Within PW91, the (11-20) surface of InGaPAs (P3m1) (8.1 Å film) (remark: doubtful: it includes the strain energy of another functional's geometry) is found to have a surface energy of 0.52 J/m2.

Measurements on SiC (hexagonal, P63mc) find a mean surface energy of 3 J/m². Within PBE+D3(BJ), the (10-10) facet of SiC (P63/mmc, No. 194) (5.0 Å thick film) (remark: doubtful: it includes the strain energy of another functional's geometry) is found to have a surface energy of 3.25 J/m2.

The (001) facet of NaCl-type YbTe (15.6 Å thick film) was studied in r2SCAN, where its surface energy equals 0.42 J/m2.

Within PBE, the (010) surface of LiInSe2 (Pna21) (12.8 Å film) is found to have a surface energy of 0.34 J/m2.

The (110) surface of SrAg2 (Imma) (6.2 Å film) was studied in PBE, where its surface energy equals 0.68 J/m2.

Within r2SCAN, the (110) surface of Ni2GeSi (Pmm2) (9.1 Å film) (remark: doubtful: it includes the strain energy of another functional's geometry) is found to have a surface energy of 0.88 J/m2.

The (11-20) facet of GaInAsBi (P3m1, No. 156) (6.5 Å thick film) was studied in PBEsol, where its surface energy equals 0.43 J/m2.

Within PBE, the (100) facet of PdPtSi2 (Pmn21, No. 31) (3.6 Å thick film) is found to have a surface energy of 1.13 J/m2.

Within WC, the (001) facet of Li4PH (I41/a, No. 88) (9.0 Å thick film) (remark: doubtful: it includes the strain energy of another functional's geometry) is found to have a surface energy of 0.73 J/m2.

The (100) facet of GaNO4 (I-4, No. 82) (6.8 Å thick film) was studied in LDA (remark: doubtful: it includes the strain energy of another functional's geometry), where its surface energy equals -0.09 J/m2.

The (100) facet of Li3PS4 (I-42m, No. 121) (8.3 Å thick film) was studied in PW91 (remark: doubtful: it includes the strain energy of another functional's geometry), where its surface energy equals 0.54 J/m2.

Within PBEsol, the (11-20) surface of Ga2NP (P3m1) (5.3 Å film) (remark: doubtful: it includes the strain energy of another functional's geometry) is found to have a surface energy of 0.73 J/m2.

The (010) facet of Pd2Zn (Pnma, No. 62) (6.3 Å thick film) was studied in revPBE (remark: doubtful: it includes the strain energy of another functional's geometry), where its surface energy equals 1.16 J/m2.

Within r2SCAN, the (100) surface of alpha-Bi2O3 (P21/c) (10.8 Å film) is found to have a surface energy of 0.52 J/m2.

Within PBE+D3(BJ)-ATM+SOC, the (10-10) facet of PtSb2 (P-3m1, No. 164) (13.8 Å thick film) (remark: doubtful: it includes the strain energy of another functional's geometry) is found to have a surface energy of 0.97 J/m2.

Within PBE, the (11-20) facet of Al2NP (P3m1, No. 156) (3.5 Å thick film) (remark: doubtful: it includes the strain energy of another functional's geometry) is found to have a surface energy of 0.37 J/m2.

Within PET-OMAD-S (machine-learned potential), the (10-10) facet of AuCuGe2 (P-3m1, No. 164) (10.3 Å thick film) is found to have a surface energy of 0.82 J/m2.

The (110) facet of beta′-CuZn (14.7 Å thick film) was studied in revPBE+D3(BJ) (remark: doubtful: it includes the strain energy of another functional's geometry), where its surface energy equals 2.21 J/m2.

The (001) facet of TaW2 (Fmmm, No. 69) (20.3 Å thick film) was studied in EAM (force field), where its surface energy equals 2.52 J/m2.

Measurements on the (110) surface of GaP (F-43m) find a surface energy of 0.94 J/m² ((110) face, fracture energy, fracture experiments). The (110) facet of zinc blende GaP (F-43m, No. 216) (15.6 Å thick film) was studied in PET-OMAD-S (machine-learned potential), where its surface energy equals 0.88 J/m2.

Within LDA, the (11-20) facet of NiAgIn (P3m1, No. 156) (8.9 Å thick film) (remark: doubtful: it includes the strain energy of another functional's geometry) is found to have a surface energy of 1.33 J/m2.

When Pd (fcc, Fm-3m) is measured, the mean surface energy is 2.1 J/m². The (001) facet of face-centered cubic Pd (21.3 Å thick film) was studied in PBE (remark: doubtful: it includes the strain energy of another functional's geometry), where its surface energy equals 1.48 J/m2.

Within LDA, the (110) facet of CoCuAl (I4mm, No. 107) (10.0 Å thick film) (remark: doubtful: it includes the strain energy of another functional's geometry) is found to have a surface energy of 2.15 J/m2.

Within LDA, the (11-20) facet of GaAlN2 (P3m1, No. 156) (6.3 Å thick film) (remark: doubtful: it includes the strain energy of another functional's geometry) is found to have a surface energy of 2.18 J/m2.